Crystal	Space group	Case	Theory	Remark	Formation enthalpy [eV per atom]
orthorhombic SnSeTe	I2_12_12_1, orthorhombic	-	MACE-MPA-0 (machine-learned potential)	-	-0.22
rhombohedral FeRb2Se2O6	R-3m, rhombohedral	-	HSE	doubtful: it includes the strain energy of another functional's geometry	-1.36
double perovskite MoZnBa2O6	-	-	LAK	doubtful: it includes the strain energy of another functional's geometry	-2.66
MgCu2SiSSe3	Cm	Cm order with 50% unlike pairs	SevenNet-l3i5 (machine-learned potential)	-	-0.56